First-principles data

S3 Ta1 Te1 W1 (space group #1), neutral W-on-Ta antisite (W_Ta) (6-fold site), supercell of 24 atoms; rVV10; mean density of states in a window of roughly ±0.4 eV centred on EF 0.398 states/eV per atom
C4 Mo1 Ta1 Zr2 (space group #1), Sc replacing Ta (Sc_Ta), 1 out of 4; MS0; mean density of states in a window of roughly ±0.4 eV centred on EF 0.341 states/eV per atom